DFT results

YPt$_{2}$B [P6$_{2}$22], (10$\bar{1}$1) surface; r2SCAN; surface energy 1.84 J/m²
AuAsN$_{2}$ [I$\bar{4}$2d], (114) surface; r2SCAN (remark: perhaps lowered by a distortion); surface energy 0.34 J/m²
Gd$_{5}$Si$_{2}$BO$_{13}$ [Pm], (010) surface; r2SCAN (remark: may be polar); surface energy 2.10 J/m²
Lu$_{3}$CoC$_{4}$ [Immm], (001) surface; r2SCAN; surface energy 1.74 J/m²
Ta8Ir [R-3], (11-20) surface; r2SCAN; surface energy 2.95 J/m²
TaNb6Au [Pm-3], (210) surface; r2SCAN; surface energy 2.44 J/m²
LaPd$_{3}$Pt$_{2}$ [Cmmm], (021) surface; LDA; surface energy 1.89 J/m²
delta-AuSn [P63/mmc], (20-21) surface; r2SCAN; surface energy 0.66 J/m²
La$_{6}$GaSi$_{2}$ [Immm], (011) surface; r²SCAN+rVV10; surface energy 1.08 J/m²
CoNi3Ge4 [Pm], (111) surface; r2SCAN; surface energy 1.57 J/m²
KSn$_{3}$Te$_{4}$ [Cmmm], (221) surface; r²SCAN+rVV10; surface energy 0.31 J/m²
cubic rhodium silicide [P2$_{1}$3], (110) surface; r2SCAN; surface energy 1.63 J/m²
ordered Hg$_{0.4}$Cd$_{0.6}$Se$_{0.2}$S$_{0.8}$ [I$\bar{4}$m2], (001) surface; r2SCAN (remark: may be polar); surface energy 1.23 J/m²
HgCdSbBr [Pmma], (001) surface; r²SCAN+rVV10; surface energy 0.18 J/m²
Sr$_{3}$NiZn$_{2}$ [Pnma], (010) surface, spin polarization neglected; r²SCAN+rVV10; surface energy 0.66 J/m²
Sr15PbCo8Nb8O48 [F-43m], (110) surface, no spin; r²SCAN+U; surface energy 1.76 J/m²
cubic garnet Li$_{3}$Nd$_{3}$Te$_{2}$O$_{12}$, (211) surface; PBEsol; surface energy 1.33 J/m²
La3VO6 [Cmc21], (201) surface; r²SCAN+U+rVV10; surface energy 1.12 J/m²
YbAu3 [Pmmn], (100) surface; PBEsol; surface energy 0.95 J/m²
Ti$_{8}$Si [C2/m], (11$\bar{1}$) surface; PBEsol; surface energy 2.11 J/m²
Cu$_{2}$BeSiTe$_{4}$ [I$\bar{4}$], (102) surface; r²SCAN+rVV10 (remark: may be polar); surface energy 0.61 J/m²
Cs$_{3}$HTe$_{2}$ [P2$_{1}$/c], (111) surface; r²SCAN+rVV10 (remark: perhaps lowered by a distortion); surface energy 0.27 J/m²
Fe$_{5}$Ga$_{3}$Ge$_{2}$ [Cmcm], (001) surface; r2SCAN; surface energy 1.47 J/m²
CaPbAl4O8 [Imm2], (011) surface; r2SCAN; surface energy 1.39 J/m²
trivanadium silicide [P4$_{2}$/n], (110) surface; r2SCAN; surface energy 2.25 J/m²
Ba$_{8}$La$_{15}$LuO$_{32}$ [R$\bar{3}$m], (02$\bar{2}$1) surface; r2SCAN (remark: perhaps lowered by a distortion); surface energy 0.88 J/m²
Li$_{2}$TiN$_{2}$ [P$\bar{3}$m1], (0001) surface; r2SCAN; surface energy 0.37 J/m²
SrCa7V8O16 [C2], (13-1) surface; r2SCAN (remark: may be polar); surface energy 1.19 J/m²
ZrNbN$_{2}$ [P4/mmm], (110) surface; r2SCAN; surface energy 1.38 J/m²
lanthanum orthoantimonate [P2$_{1}$/c], (012) surface; r²SCAN+rVV10; surface energy 1.24 J/m²
NaSmTe$_{2}$ [R$\bar{3}$m], (0001) surface; r²SCAN+rVV10; surface energy 0.46 J/m²
CaTe$_{3}$ [P$\bar{4}$2$_{1}$m], (100) surface; r2SCAN; surface energy 0.12 J/m²